α-cristobalite SiO2(101) with 4.9 single silanols per nm², band of the rock of CH3 bonded to Si (mixed with the antisymmetric Si-C stretch of CH3 bonded to Si; the 2nd highest in wavenumber of 3 such; 2 modes per cell) at the reacting site before the step O-SiMe3* + Al2Me6 → O-Al2Me5* + SiMe4 (earlier: SiMe3(NMe2) binds at O-H and loses NMe2 as HNMe2), 1.6 nm² cell / r2SCAN+rVV10 / proportion of the band due to the named motion: 59 %